r²SCAN+rVV10//rev-vdW-DF2 gives the step Ir(cyclo-CCH2CH2CHCHCH2CH2CH)* → Ir* + cyclo-CCH2CH2CHCHCH2CH2CH* on Ir(211) + 3.7 O/nm² (1.09 nm² cell) (remark: this method puts whole depositions too far uphill) a reaction energy with each species adsorbed separately of 0.91 eV.
ωB97M-V/SMD//B3LYP-D4 gives intermediate, Ge-O cleavage in Ge(OH)3-OGe(OH)3 by H2O (aq), cluster model of GeO2 (1 further explicit water, in pure water, associative path; at this point: adduct) a Ge-O Wiberg bond order (bond to the leaving group) of 0.69, a central Ge atomic charge (IAO) of 1.74 e and an IAO partial charge of the leaving oxygen atom of -0.94 e.
LC-ωPBE-D3(BJ)/SMD//B3LYP-D4 predicts that the reaction H3PO4 + Sn(OH)3(OSnF2(OH)) → SnF2(OH)(OP(O)(OH)2) + Sn(OH)4 in aqueous solution (undissociated molecules at 1 mol/L in pure water, no explicit solvent) (remark: checked against only a few measurements) has a free energy of reaction ΔGr (T = 25 °C) of -9.2 kJ mol⁻¹.
r²SCAN on HSE06 geometries predicts that a F–La defect pair (FO–LaHf) in monoclinic hafnium oxide (charge +1, spin 1/2, on the O site with 3 Hf at a mean 2.08 Å, about C1 symmetry, nucleus: Hf with 7 O at 2.02 to 2.46 Å, 2.04 Å from the atom with the most spin) (remark: the isotropic part lacks core polarization) has a Hf-177 isotropic HFCC of -19.3 MHz and a ¹⁷⁷Hf dipolar HFC A_dip (A∥ = A_iso + 2A_dip) of -0.86 MHz.
r²SCAN+rVV10 gives a surface Si atom (bonded to 3 C, and to Cl of the adsorbate; 0.2 Å below the adsorbate-free surface's top heavy atom; one of 2 alike) beside reacted SiCl4 (split into Cl3Si (on C and Si) and Cl (on Si)) on clean (11-20) surface of the 4H polytype of SiC (coverage 0.93 per nm²) (remark: other products may be lower) a smallest bonded Si–C distance of 1.75 angstrom, a distance from Si to its farthest bonded C neighbor of 1.87 angstrom and a Si–Cl(ads) bond length of 2.31 angstrom.
rev-vdW-DF2 gives S on As's site in free-standing monolayer arsenene (buckled honeycomb) (remark: such values missed their lab check) a (+1/0) defect level above the top of the valence band of 0.53 eV, a (+1/0) defect level below the bottom of the conduction band of 1.03 eV, a charge-state transition energy E(+1/0) on the absolute vacuum scale of -4.96 eV, a (0/-1) defect level above the top of the valence band of 1.36 eV, a (0/-1) defect level below the bottom of the conduction band of 0.20 eV and a charge-state transition energy E(0/-1) on the absolute vacuum scale of -4.13 eV.
r²SCAN ΔSCF on r²SCAN+rVV10 geometries predicts that a C atom (bonded to 3 F and C; one of 2 alike) of intact adsorbed hexafluoroacetylacetone (enol) on clean (10-10)-oriented AlN surface (coverage 1.08 per nm²) (remark: its lab check passed, but had no case like this; at best metastable, as a reacted form is lower; less sure, as electrons probably drifted into a level that the hole pulls down) has a binding energy Eb of the carbon 1s level with respect to the vacuum level of the surface without adsorbates (calibrated to one measured line) of 297.40 eV.
ωB97M-V//r²SCAN+rVV10 gives MeOH adsorbed on bare β-Si3N4(10-10) (coverage 0.76 per nm², intact) (remark: not checked against measurements) an electronic adsorption energy ΔE_ads, exothermic negative of -1.96 eV.
r²SCAN with half a core hole gives an O atom (neighbours Zn at 1.90 Å (which has 3 O), Zn at 1.92 Å (3 O), Zn at 1.97 Å (4 O), Zn at 2.08 Å (4 O); 2.61 Å from the defect) at an O vacancy (charge +2; the missing O was bonded to 1 Ga and 3 Zn; nearest metals Zn at 2.3 Å, Zn at 2.4 Å, Ga at 2.7 Å, Zn at 2.7 Å and Zn at 3.2 Å) in amorphous Ga-Zn oxide (Ga:Zn = 1:5) (1 eV broadening, energy scale calibrated to ZnO's measured peak) (remark: not checked against measurements; a learned potential made the glass) an oxygen K-shell absorption cross-section σ at the spectrum's only peak of 1.34 Mb.
PBEsol predicts that tin diffusion along the Σ5 (310)[001] symmetric tilt grain boundary in fcc rhodium (remark: the same calculation in r2SCAN missed its lab check) has a segregation energy relative to the most stable site in bulk Rh (negative = favourable) of -0.64 eV.
r²SCAN predicts that SiO2/Ge(001) interface with a nearby oxygen vacancy (0.5 Å into the amorphous SiO2 from interface 1, total charge +1, reaction: Si-H-Ge → Si-Ge + H on a nearby anion) (remark: one path at one site in one model; the products have a lower arrangement; not checked against measurements) has a reverse reaction barrier of 1.77 eV and an energy change of the reaction (products minus reactants) of -0.04 eV.
r²SCAN gives Ti at the coincidence interface of Mo(110) with β-Si3N4(0001) (one solute atom per 1.05 nm², matched at 15:2 surface cells, rotated by 19.5°, Si3N4 strained by 3.6% and 1.5%) (remark: not checked against measurements; an idealized interface, with no sites tried inside the Si3N4; the fracture surfaces are metastable; the parted face has a broken bond, near which the guest sits; includes a transfer of charge that parted faces wouldn't have) a free-surface segregation energy of a substitutional solute in bulk molybdenum, segregated to the Si3N4 fracture surface (negative if bound) of -2.66 eV.
HSE06 on r²SCAN geometries predicts that a metal with a share of the trapped electrons at interstitial H (charge -1; with two electrons trapped on metals) in amorphous mixed oxide of indium, gallium and zinc in the atomic proportions 1:3:2 (remark: such values missed their lab check; a learned potential made the glass; some sites include a lasting rearrangement of the glass; most sites are probably less stable than at charge +1) has a mean abs(C_Q) of ⁶⁷Zn for 6 sites with Zn as that atom of 23.2 MHz, a 6-site minimum of the magnitude of C_Q = eQV_zz/h for Zn-67 where the atom in question is Zn of 16.4 MHz, a 6-site maximum of the magnitude of C_Q = eQV_zz/h for Zn-67 where the atom in question is Zn of 35.9 MHz, a variability (1 SD) in the magnitude of the ⁶⁷Zn QCC (C_Q) across 6 Zn-occupied sites of 7.2 MHz, a ⁷¹Ga nuclear quadrupole coupling constant C_Q (mean absolute value, 20 sites with Ga in that position) of 23.8 MHz and a minimum absolute ⁷¹Ga quadrupolar coupling constant C_Q among 20 sites where that atom is Ga of 12.4 MHz.
HSE06 predicts that a C–N defect pair (CO–NO) in baddeleyite (zirconia) (charge 0, spin 1/2, on the O site with 4 Zr at a mean 2.21 Å and the O site with 3 Zr at a mean 2.09 Å, about C1 symmetry, nucleus: Zr with 5 O at 2.03 to 2.46 Å, 1 C at 2.13 Å and 1 N at 2.15 Å, 2.15 Å from the atom with the most spin) (remark: this charge is never the stable one; the isotropic part lacks core polarization) has an anisotropic component (A∥ − A_iso)/2 of the ⁹¹Zr hyperfine tensor of -0.63 MHz.
HSE06 on r²SCAN geometries predicts that an O atom (bonded to 2 In and 2 Zn; 3.94 Å from the defect) at interstitial H (charge -1; as a hydroxyl; nearest metals Zn at 2.4 Å, Zn at 2.5 Å, In at 2.9 Å, Zn at 3.0 Å and In at 3.1 Å) in amorphous indium zinc oxide with an atomic In:Zn ratio of 1:2 (remark: such values missed their lab check; a learned potential made the glass; it may ionize in a larger cell; metals trap two of the electrons, and in HSE06 such forms are almost never as stable as charge +1; includes a lasting rearrangement of the glass) has a ¹⁷O quadrupolar coupling constant C_Q of 2.69 MHz.
r²SCAN gives a free-standing 1.34 nm thick (0001) film of Re (space group P63/mmc) (6 atomic layers, 300 K, current along [11-20]) (remark: not checked against measurements) a ballistic conductance per unit width for a Fermi level shift of -0.2 eV of 24.6 G₀/nm, a ballistic conductance per unit width for a Fermi level shift of -0.1 eV of 22.0 G₀/nm, a ballistic conductance per unit width for a Fermi level shift of +0.1 eV of 18.1 G₀/nm and a ballistic conductance per unit width for a Fermi level shift of +0.2 eV of 16.1 G₀/nm.
CCSD(T)//ωB97X-D3(BJ) gives gaseous Si(nBu)F3 (name: butyltrifluorosilane) (remark: not checked against measurements) a vertical ionisation energy (VIE) of 11.53 eV and an adiabatic ionization energy (AIE) of 10.39 eV.
LDA gives layered hexagonal (held flat) ZnO with Mn on 8.33% of the cation sites (stress-free, one quasi-random Zn44Mn4O48 cell) (remark: not checked against measurements) a lattice constant a of 3.383 angstrom and a unit-cell edge c of 4.424 angstrom.
LDA gives polar orthorhombic Hf0.5Zr0.5O2 (space group 29) with cation-site Zn at 3.12% and compensating O vacancies on 1.56% of the O sublattice (clamped to the polar phase's (001) plane at +2% biaxial strain, in its own lowest orientation, one quasi-random Zr16Hf15ZnO63 cell) (remark: not checked against measurements) a shortest lattice parameter of the pseudocubic cell of 4.932 angstrom, an intermediate pseudocubic lattice parameter of 5.095 angstrom and a longest pseudocubic lattice parameter of 5.294 angstrom.
r²SCAN predicts that a fluorine divacancy (VF–VF) in calcium fluoride (space group Fm-3m, cubic) (in its lowest form at each charge) (remark: not checked against measurements) has a relaxation volume in charge state 0 of 2.6 Å³, a biaxial strain coefficient of the defect formation energy ((001) plane, tensile positive), lowest value over all orientations, charge state 0 of -39 meV/%, a biaxial strain coefficient of the defect formation energy ((001) plane, tensile positive), highest value over all orientations, charge state 0 of -11 meV/%, a lowest slope of formation energy vs. tensile strain among defect orientations, uniaxial stress along [110], charge 0 of -20 meV/% and a dE_f/dε for uniaxial stress ∥ [110] (ε > 0 in tension, q = 0, max. over orientations) of -3 meV/%.
HSE06 ΔSCF gives a Si atom (bonded to 1 O at 1.61 Å, 1 Cl at 2.06 Å and 2 Ge at 2.36 Å; bonded to the added Cl; 0.4 Å into the Si0.75Ge0.25 from the Si0.75Ge0.25/SiO2 interface at the channel's lower face) at a Si dangling bond (backed by two Ge and one O) with added Cl (charge 0; 0.5 Å into the amorphous SiO2 from the Si0.75Ge0.25/SiO2 interface at the channel's lower face) in a stack of HfO2 with an interfacial layer of SiO2 on Si0.75Ge0.25(001) strained to match silicon (remark: atoms' shifts narrowly missed their lab check; one small model of the interface; the alloy is an ordered stand-in; the frozen core made Si's shifts 12% too large in test molecules) a Si 2p XPS peak shift towards higher binding energy from the mean peak position inside defect-free Si0.75Ge0.25 of 1.76 eV.
HSE06 on r²SCAN geometries gives boron arsenide (space group F-43m, cubic) (in uniaxial strain normal to (100), lateral lattice held) (remark: not checked against measurements) an ideal uniaxial strength at zero transverse strain (estimated at the strain where the r2SCAN stress peaks) of 55.4 GPa.
ωB97M-V/SMD//B3LYP-D4 gives reaction of aqueous HF and H3O⁺ with the B(NH2)(OH)–NHB(NH2)2 cluster (BN model) breaking the B–N bond (3 further explicit waters, etchant at 1 mol/L, its parts already together, associative path) (remark: this method missed its lab check; probably overstates the barrier, as another protonated group would leave first; rough, as its top isn't a saddle) a log₁₀(k_TST/s⁻¹) per bond (25 °C, [preassociated etchant] = 1 M) of 1.0.
r²SCAN gives a Zn atom (bonded to 5 O; 3.54 Å from the defect) at an O vacancy holding two H (charge +2; as one H on metal and a hydroxyl; the missing O was bonded to 2 In and 1 Zn; nearest metals In at 1.8 Å, Zn at 2.5 Å, Zn at 2.7 Å, In at 2.8 Å and Zn at 3.2 Å) in amorphous mixed oxide of indium, gallium and zinc in the atomic proportions 2:1:2 (remark: such values missed their lab check; a learned potential made the glass; the structure isn't a minimum in HSE06; includes a lasting rearrangement of the glass; the sign means little, as η is near 1) a nuclear quadrupole coupling constant C_Q of ⁶⁷Zn of 16.9 MHz and an EFG asymmetry parameter η of 0.91.